Simulation summary

DFT (r2SCAN) gives Au3MgBa2Ge4 (P-4m2, No. 115) an ε2^inter(0.5 eV) of 56, an ε2^inter(0.75 eV) of 34, an ε2^inter(1 eV) of 22, an ε2^inter(1.25 eV) of 20, an ε2^inter(1.5 eV) of 16 and an ε2^inter(2 eV) of 10. r2SCAN+rVV10 gives Bi2AuSb2 (C2/m, No. 12) a second-order elastic constant C11 of 108 GPa, a second-order elastic constant C12 of 21.6 GPa, a second-order elastic constant C13 of 27.7 GPa, a second-order elastic constant C22 of 107 GPa, a second-order elastic constant C23 of 65.7 GPa and a second-order elastic constant C33 of 86.0 GPa. r2SCAN+rVV10 predicts that the 193Ir Mössbauer effect in IrBa2S (P21/m, No. 11) has an Ir IS vs. Ir metal of 2.48 mm/s. DFT (r2SCAN) gives CeNiC2 (Amm2) a resistivity–mean free path product along the worst axis of 39.8 ×10⁻¹⁶ Ω m².